Ca₃B₂N₄ [Pnnm] was studied in r2SCAN, where its hole effective mass along the a axis equals 0.95 m0, its mh* (∥ b) equals 1.1 m0 and its hole effective mass along the c axis equals 1.5 m0. K₂CdSn [Cmcm] was studied in r2SCAN, where its hole effective mass along the a axis equals 0.46 m0, its hole effective mass along the c axis equals 0.80 m0 and its mh* (∥ b) equals 2.2 m0. Within r2SCAN+rVV10, SrCuInTe₃ [P2₁/m] is found to have a mh* (∥ b) of 0.21 m0, a hole effective mass at 20° from the a* axis of 8.5 m0 and a hole effective mass at 20° from the c axis of 34 m0. Within r2SCAN+U, FeAl2O4 [I41/amd] is found to have an in-plane (ab) hole effective mass of 5.8 m0 and a hole effective mass along the c axis of 3.9 m0.